MgLa3O(111) [Pm-3m, #221] / r2SCAN+rVV10 / E_vac − EF: 3.27 eV
Ba18AgN6F17 [P1] / r2SCANh / calculated band-gap energy (incl. SOC): 1.88 eV / volumetric mass density: 5.12 g cm⁻³ / decomposition energy ΔEd (compound minus competing phases): 63 meV per atom
Re2Ag6O8TeSe [P2_1, #4] / r2SCAN / volumetric mass density: 6.23 g cm⁻³ / decomposition energy ΔEd (compound minus competing phases): 46 meV per atom
IrSb2(111) [Pa-3, #205] / r2SCAN+rVV10 / E_vac − EF: 4.69 eV
CuAlS2 [Pna21], (110) surface / r2SCAN+rVV10 (remark: may be polar) / surface energy σ: 0.84 J m⁻²
In2CuPS2 [I-4m2, #119], interstitial H atom (H_i) / the study of a defect (r2SCAN, against HSE06's band edges) / ΔEf of the defect at midgap under optimal growth conditions for its formation: 1.23 eV
Cd2Cs2O3 [P2_1/c, #14] / r2SCAN / B0: 58 GPa
CuLu3O6 [P-1, #2] / r2SCAN+U / magnetization M: 0.00 Bohr magnetons per atom
Fe9Te8 [P4mm, #99] / r2SCAN / cell volume per atom: 24.1 Å³ per atom
Mg6Ca15Sb4As2S12 [C2/m, #12] / r2SCAN+rVV10 / shear modulus of elasticity: 37 GPa / modulus of elasticity: 90 GPa
SnRhBr5 [P2_1, #4] / r2SCAN / magnetization M: 0.00 Bohr magnetons per atom
WNaS3 [P-1, #2] / HSE06 / calculated direct band gap: 2.39 eV
Nb2HfC2 [R-3m, #166] / r2SCAN / cell volume per atom: 13.5 Å³ per atom
TlAgMg23Cd7O32 [Cm] / r2SCANh / calculated band-gap energy (incl. SOC): 2.03 eV / volumetric mass density: 4.37 g cm⁻³ / decomposition energy ΔEd (compound minus competing phases): 120 meV per atom
Rb2TeSe3 [P21/c] / r2SCAN+rVV10 / cell volume per atom: 35.8 Å³ per atom
Zn2SrAs2 [P-3m1, #164] / r2SCAN / volumetric mass density: 5.47 g cm⁻³ / decomposition energy ΔEd (compound minus competing phases): -91 meV per atom / atomisation energy per atom: 2.91 eV atom⁻¹
Sn2CaTe3 [I4/mmm, #139] / r2SCAN / volumetric mass density: 5.61 g cm⁻³ / decomposition energy ΔEd (compound minus competing phases): 12 meV per atom / atomisation energy per atom: 3.36 eV atom⁻¹
Fr3SbTe3 [P2_13, #198] / r2SCAN+D4 / shear modulus of elasticity: 4 GPa / modulus of elasticity: 11 GPa
NiBeF6 [Pbca, #61] / HSE06 / calculated VBM–CBM gap: 3.84 eV
Sc4Se3SCl4 [Pm, #6] / r2SCAN / electronic part of the relative permittivity at the r²SCAN level: 4.74
Na2BaLa2Ti4O13 [I4/mmm] / r2SCAN / ΔHf: -3.32 eV atom⁻¹
TeSe2 [C2] / r2SCAN+rVV10 / shear modulus of elasticity: 13 GPa / modulus of elasticity: 34 GPa
SnSbO4(110) [Cmmm, #65] / r2SCAN+rVV10 / surface energy σ: 0.24 J m⁻²
Sc2PS [R-3m, #166] / r2SCAN / cell volume per atom: 18.3 Å³ per atom